At the r²SCAN level, Ni6SbTe2 (space group I4mm) shows a bare conduction-electron plasma energy E_p of 3.75 eV, a smallest principal value of unscreened ħω_p of 1.70 eV, a lowest plasmon energy of 17.07 eV, a negative of the ratio of the real to the imaginary part of the permittivity at 633 nm of 0.48, an opaque-surface solar absorptance α_sol of 40 % and a visible transmittance T_vis at a film thickness of 10 nm of 38 %.